GaN, Hg_Ga, charge -1, atom: N with 3 Ga at 1.89 to 1.90 Å and 1 Hg at 2.23 Å, 2.2 Å from the defect / r²SCAN ΔSCF (remark: such values missed their lab check) / N 1s core-level shift (CLS) referenced to the ideal bulk crystal -1.02 eV / initial-state N 1s binding-energy shift with respect to the pristine crystal -0.86 eV / core-hole screening component of the nitrogen 1s XPS chemical shift vs. the defect-free crystal -0.16 eV